Simulation summary

| crystal | symmetry | case | theory | remark | result |
|---|---|---|---|---|---|
| alpha-Zn2V2O7 | - | - | PBEsol | doubtful | electron effective mass 2.53 m_0 |
| monoclinic V5Se2S2 | C2/m | +1.2% biaxial strain in the (001) plane | HSE12s | - | calculated energy band gap 0.00 eV |
| μ-Nb6Co7 | R-3m | at 5 GPa | r²SCAN | - | V/N 13.2 Å³/atom |
| trigonal MgZnS2 | P3m1 | - | SCAN+rVV10 | - | calculated lowest direct band-gap energy E_dir 3.035 eV |
| orthorhombic RbMg3CdP3 | Pmm2 | on the lattice of CsMg3CdP3 | PBEsol | - | mean nearest-neighbor separation 2.722 Å; mean bond length between the Rb site and its 20 nearest neighbours 4.057 Å |
| tetragonal Ru2AgNiAl4 | P4mm | - | PET-OMat-S (machine-learned potential) | - | frequency of the lowest Γ-point optical mode (negative values denote imaginary frequencies) 68.42 1/cm |
| wurtzite InAs | P63mc | +3% uniaxial strain along [0001] | LDA | - | E(ε) − E(0) 7.654 meV atom⁻¹; uniaxial stress (tension positive) 2.934 GPa |
| tetragonal Ce2Ir3PdSi4 | P-4m2 | at 10 GPa | HSE12 | - | calculated energy band gap 0.00 eV |
| trigonal Na2BePbP2 | P3m1 | -3% biaxial strain in the (0001) plane, other dimensions held | B1WC | - | calculated energy band gap 0.70 eV |
| Cd3Sn3Se4Te2 | C2/m | - | r²SCAN | - | electronic density of states near the Fermi level (within about 0.4 eV) 0.161 states/eV per atom |
| V5Ir | Cmmm | at 6 GPa | PBEsol | - | optical reflectivity at a wavelength of 589 nm 62.40 %; n(589 nm) 3.488; imaginary part of the refractive index at 589 nm 4.119; n(193 nm) 1.056; imaginary part of the refractive index at 193 nm 2.591 |
| monoclinic Sr2Ni2SnSi3 | Cm | - | r²SCAN | - | lattice parameter a 8.831 Å; b 8.337 Å; c lattice constant 8.858 Å; volumetric mass density 5.211 g/cm3; mean nearest-neighbor separation 2.573 Å; angle between the a and c axes of the conventional cell 104.4 degrees |
| MgV2O5 | Cmcm | at 12 GPa | r²SCAN | - | maximum distance from Mg to its first-shell neighbors 2.155 Å; ΔV/V -9.044 % |
| rhombohedral Mg2YBiO6 | R3 | - | HSE06 | - | V/N 12.1 Å³/atom |
| OCl2 | I41/amd | at 2 GPa | vdW-DF2 | - | electron effective mass 0.38 m_0 |
| Hg3S2Se | P63mc | +3% biaxial strain in the (0001) plane, other dimensions held | PBEsol | - | E(ε) − E(0) 17.46 meV atom⁻¹; ⟨σ_∥⟩ (tension positive) 3.329 GPa |
| cubic WCo7 | Fm-3m | - | v2-sregTM | - | electronic density of states near the Fermi level (within about 0.2 eV) 0.837 states/eV per atom; spin polarization near E_F -71.04 %; maximum local spin moment 2.027 μB |
| monoclinic Y2C3N6 | C2/m | -2.4% biaxial strain in the (001) plane | HSE06 | - | calculated energy band gap 3.47 eV |
| tetragonal Ga8N7Sb | I-42m | - | PBEsol | - | electronic density of states near the Fermi level (within about 0.4 eV) 0.100 states/eV per atom |
| tetragonal Ta4Ir | I4/m | - | PET-OMat-S (machine-learned potential) | without LO-TO splitting | highest optical phonon frequency at Γ 199 1/cm |
| cubic TaMoNiAl | F-43m | -0.75% uniaxial strain along [001] | SevenNet-0 (machine-learned potential) | - | V/N 14.9 Å³/atom |
| trigonal Ga2BN2Sb | P3m1 | on the lattice of Al2BN2Sb | HSE06 | - | electronic density of states near the Fermi level (within about 0.4 eV) 0.084 states/eV per atom |
| Co6InO8 | Fm-3m | - | r²SCAN | - | V/N 12.1 Å³/atom |
| tetragonal TiTa4Fe5 | P4/mmm | +2.4% biaxial strain in the (001) plane | PBEsol | - | maximum local spin moment 1.100 μB; ⟨σ_∥⟩ (tension positive) 7.627 GPa |
| trigonal LiNbO3 | - | +6.75% shear strain between [0001] and [11-20] | r²SCAN | - | E(ε) − E(0) 9.662 meV atom⁻¹; τ 4.539 GPa |
| monoclinic ZnSiPAs | Cc | - | PBEsol+D3(BJ) | - | V/N 19.4 Å³/atom |
| cubic PdNi4Ag | F-43m | on the lattice of PdCu4Ag | PBEsol | - | electronic density of states near the Fermi level (within about 0.2 eV) 1.694 states/eV per atom; maximum local spin moment 0.007 μB |
| NaAg2AlF6 | Fm-3m | - | HSE06 | - | electron effective mass 0.51 m_0 |
| orthorhombic PbSnZnTe3 | Imm2 | - | HSE06 | doubtful: it includes the strain energy of another functional's geometry | formation energy -0.30 eV atom⁻¹ |
| rhombohedral Bi3SbSeTe5 | R3m | - | mTASK | - | calculated energy band gap 0.97 eV |
| C12F8N4O2 | C2/m | - | r2SCAN+D3(BJ) | doubtful | hole eff. mass (directional harmonic avg.) 4.457 m_0 |
| orthorhombic TiCo6Si5 | Cmmm | - | HSE06 | - | V/N 10.9 Å³/atom |